First-principles data

alpha-Al2O3 (R-3c), Ga on Al's site next to Ga on Al's site, charge -1, spin 1/2, about C1 symmetry, nucleus: O with 3 Al at 1.81 to 1.93 Å, 2.27 Å from the atom with the most spin / HSE06 (remark: this charge is never the stable one) / ¹⁷O A-tensor eigenvalue of smallest magnitude: -53.2 MHz / intermediate-magnitude principal value of the ¹⁷O hyperfine tensor: -53.3 MHz / oxygen-17 hyperfine interaction tensor eigenvalue farthest from zero: -70.7 MHz / core-polarization contribution to the ¹⁷O isotropic hyperfine coupling constant: 3.65 MHz
ferroelectric orthorhombic hafnia, v_O-Mg_Hf, charge +1, spin 1/2, on the O site with 3 Hf at a mean 2.10 Å, about C1 symmetry, nucleus: O with 2 Hf at 2.14 to 2.24 Å and 1 Mg at 2.24 Å, with the most spin / HSE06 (remark: this charge is never the stable one; the electron may be partly the host's own) / ¹⁷O A-tensor eigenvalue of smallest magnitude: 76.4 MHz / intermediate-magnitude principal value of the ¹⁷O hyperfine tensor: 77.8 MHz / oxygen-17 hyperfine interaction tensor eigenvalue farthest from zero: -297 MHz / core-polarization contribution to the ¹⁷O isotropic hyperfine coupling constant: 106 MHz
monoclinic zirconium dioxide (P21/c), In_Zr, charge +1, spin 1, about C1 symmetry, nucleus: O with 3 Zr at 2.04 to 2.22 Å, 2.84 Å from the atom with the most spin / HSE06 (remark: a lower, rearranged state exists) / ¹⁷O A-tensor eigenvalue of smallest magnitude: -0.04 MHz / intermediate-magnitude principal value of the ¹⁷O hyperfine tensor: 0.14 MHz / oxygen-17 hyperfine interaction tensor eigenvalue farthest from zero: -8.71 MHz / core-polarization contribution to the ¹⁷O isotropic hyperfine coupling constant: 2.40 MHz